Computed values

Crystal & Case & Theory & Remark & Result \\
\hline
amorphous HfO2 surface with 6.7 nm⁻² OH, modified by OH→Br replacement at 1.7 nm⁻² & recoil ejection of HfBr from the surface, HfBr given 16.45 eV along the outward surface normal as one unit, bound by 5 Hf-O bonds, Hf 2.58 Å beneath the top atom, 1.19 nm² cell, T = 0 K, one MD run, leaving fragment counted as the kicked atoms and any ligands that stayed on them, without those that detached & r2SCAN molecular dynamics & may be off, as the trajectory didn't conserve energy well; a learned potential made the glass & spin moment integrated in the departing fragment's atomic spheres at 172.28 fs 0.00 Bohr magnetons; spin moment integrated in the departing fragment's atomic spheres at 223.28 fs 0.00 Bohr magnetons; spin moment integrated in the departing fragment's atomic spheres at 271.28 fs 0.00 Bohr magnetons; spin moment integrated in the departing fragment's atomic spheres at 323.1 fs 0.01 Bohr magnetons \\
Si(100)-(2×1), with one H on each dimer atom, then modified (H replaced by Br: 0.8 per nm²) & recoil ejection of SiBr from the surface, kick along the outward normal to the group SiBr as a whole, which has 3 Si-Si bonds to the surface and whose Si lies 2.08 Å below the highest atom, 1.18 nm² cell at 0 K, one trajectory after a recoil of 19.06 eV, the departing fragment being the kicked atoms with any ligands that hung on them, less any that have broken away & r2SCAN molecular dynamics & - & spin moment integrated in the departing fragment's atomic spheres at 9.02 fs 0.00 Bohr magnetons; spin moment integrated in the departing fragment's atomic spheres at 18.4 fs 0.00 Bohr magnetons; spin moment integrated in the departing fragment's atomic spheres at 28.01 fs 0.00 Bohr magnetons; spin moment integrated in the departing fragment's atomic spheres at 37.96 fs 0.36 Bohr magnetons; spin moment integrated in the departing fragment's atomic spheres at 50 fs 0.00 Bohr magnetons; spin moment integrated in the departing fragment's atomic spheres at 60.77 fs 0.00 Bohr magnetons \\